DFT results

InGeSbTe4 (space group I-4m2) / DFT-LDA (remark: doubtful: it includes the strain energy of another functional's geometry) / formation energy from the elements -0.05 eV per atom
trigonal AlSc2N3 (space group P-3m1, No. 164) / MACE-MPA-0 (machine-learned potential) / formation energy from the elements -1.67 eV per atom
orthorhombic Li2CrSiO5 (space group Pmn21, No. 31) / PBE+U / formation energy from the elements -2.57 eV per atom
rhombohedral Ag2TaNbO6 (space group R3, No. 146) / SevenNet-0 (machine-learned potential) / formation energy from the elements -1.91 eV per atom